Computed values

According to r2SCAN meta-GGA, a Zn atom (bonded to 3 O; to 4 O without the defect; 2.42 Å from the defect) at an O vacancy holding one H (charge +1; as H on metal; the missing O was bonded to 1 Ga and 2 Zn; nearest metals Ga at 1.8 Å, Zn at 1.9 Å, Zn at 2.4 Å, Zn at 3.3 Å and Zn at 3.6 Å) in non-crystalline Ga-Zn oxide of metal composition Ga:Zn = 1:5 (remark: not checked against measurements; a learned potential made the glass; without the cell's charged background, about 0.2 eV higher per unit of positive charge; with the core hole its sign may differ) has an initial-state Zn 1s binding-energy shift (relative to its element's mean in the defect-free film) of 1.47 eV and an initial-state Zn 1s binding-energy shift (relative to the same atom without the defect) of 1.62 eV.
According to r2SCAN meta-GGA, a Zn atom (bonded to 4 O; 2.80 Å from the defect) at interstitial H (charge +1; as a hydroxyl; nearest metals Zn at 2.5 Å, Zn at 2.5 Å, Zn at 2.5 Å, Zn at 2.8 Å and Zn at 2.8 Å) in amorphous Ga-Zn oxide (Ga:Zn = 1:2) (remark: not checked against measurements; a learned potential made the glass; without the cell's charged background, about 0.2 eV higher per unit of positive charge; with the core hole its sign may differ) has an initial-state Zn 1s binding-energy shift (relative to its element's mean in the defect-free film) of 0.22 eV and an initial-state Zn 1s binding-energy shift (relative to the same atom without the defect) of 0.15 eV.
According to r2SCAN meta-GGA, a Zn atom (with a share of the trapped electrons; neighbours O at 2.01, 2.10 and 2.11 Å; nearest metal Ga at 2.40 Å; 1.58 Å from the defect) at an O vacancy with one H 2.5 Å away (charge -1; as H on metal; the missing O was bonded to 2 Ga and 2 Zn; the metals nearest to the vacant site are Zn at 1.6 Å, Ga at 2.1 Å, Ga at 2.2 Å, Zn at 2.4 Å and Ga at 3.6 Å) in amorphous Ga-Zn oxide (Ga:Zn = 2:1) (remark: not checked against measurements; a learned potential made the glass; metals trap two of the electrons; without the cell's charged background, about 0.2 eV higher per unit of positive charge; with the core hole its sign may differ) has an initial-state Zn 1s binding-energy shift (relative to its element's mean in the defect-free film) of 0.64 eV and an initial-state Zn 1s binding-energy shift (relative to the same atom without the defect) of 0.44 eV.
According to r2SCAN meta-GGA, a Zn atom (neighbours O at 1.92, 2.00 and 2.45 Å; H at 1.61 Å; nearest metal Zn at 2.75 Å; 1.61 Å from the defect) at an O vacancy with one H 2.5 Å away (charge -1; as H on metal; the missing O was bonded to 1 Ga and 2 Zn; the metals nearest to the vacant site are Zn at 1.3 Å, Ga at 1.7 Å, Ga at 2.8 Å, Zn at 2.9 Å and Zn at 3.4 Å) in a-InGaZnO (In:Ga:Zn = 1:3:6) (remark: not checked against measurements; a learned potential made the glass; metals trap two of the electrons, and in HSE06 such forms are almost never as stable as charge +1; without the cell's charged background, about 0.2 eV higher per unit of positive charge; with the core hole its sign may differ) has an initial-state Zn 1s binding-energy shift (relative to its element's mean in the defect-free film) of 0.73 eV and an initial-state Zn 1s binding-energy shift (relative to the same atom without the defect) of 0.45 eV.